r²SCAN+U predicts that triclinic Y3CuO6 (yttrium copper oxide) (P-1, No. 2) has a formation enthalpy of -3.1 eV atom⁻¹.

r²SCANh gives triclinic ordered Zr0.75Ti0.25O2 (P1, No. 1) a formation enthalpy of -3.7 eV atom⁻¹.

r2SCAN predicts that CuAs3 (I-42d) has a formation enthalpy of 0.0 eV atom⁻¹.

r²SCAN+U predicts that α-Cu3V2O8 (P-1) has a formation enthalpy of -1.6 eV atom⁻¹.

r2SCAN predicts that La4Ni2InB6 (R-3m) has a formation enthalpy of -0.5 eV atom⁻¹.

r²SCAN+U gives triclinic Cs2Fe2ZrMo6O24 (P-1, No. 2) a formation enthalpy of -2.1 eV atom⁻¹.

HSEsol predicts that orthorhombic Ti5Nb2O14 (titanium niobium oxide) (Cmmm, No. 65) has a formation enthalpy of -3.1 eV atom⁻¹.

r²SCAN+rVV10 gives tetragonal HoFe2B2 (holmium iron boride) (I4/mmm, No. 139) a formation enthalpy of -0.4 eV atom⁻¹.